LaScGeO5 in C2/c, Ba substituting for La, 1 in 4 by HSE => theoretical widest gap near the Fermi level 3.174 eV, theoretical gap between filled and empty levels 2.471 eV, net spin moment of the cell 1 μB, largest spin moment on one atom 0.823 μB
AuI in C2/m, neutral Au vacancy (site 2 of 2), 32-atom cell by mBEEF => theoretical widest gap near the Fermi level 1.238 eV, theoretical gap between filled and empty levels 0.000 eV
rhombohedral TlSbO$_{3}$ in R-3, neutral V$_\text{Tl}$, 30-atom simulation cell by GGA-PBEsol => theoretical widest gap near the Fermi level 2.495 eV, theoretical gap between filled and empty levels 0.000 eV
tetragonal magnesium acetylide in P4$_{2}$/mnm, As$_\text{Mg}$, 1 out of 16 by DD-RSH-CAM (remark: doubtful: the cell's symmetry or starting geometry may have kept it from a lower structure) => theoretical widest gap near the Fermi level 2.505 eV, theoretical gap between filled and empty levels 2.505 eV
θ-Al2O3 in C2/m by DD-RSH-CAM => theoretical widest gap near the Fermi level 8.876 eV, theoretical gap between filled and empty levels 8.876 eV [measured: band gap 7.4 eV (θ)]
triclinic Zn$_{8}$SSe$_{7}$ in P1, Al$_\text{Zn}$ (site 3 of 6), 1 out of 24 by r2SCAN+rVV10 => theoretical widest gap near the Fermi level 1.925 eV, theoretical gap between filled and empty levels 0.000 eV
monoclinic Zn$_{2}$SSe in Pm, P$_\text{S}$ (site 3 of 3), 1 out of 6 by HSE => theoretical widest gap near the Fermi level 2.186 eV, theoretical gap between filled and empty levels 0.000 eV
monoclinic niobium oxide triiodide in C2, Br$_\text{I}$ (site 3 of 3), Br doping level: 16.7% by DSH => theoretical widest gap near the Fermi level 1.942 eV, theoretical gap between filled and empty levels 1.942 eV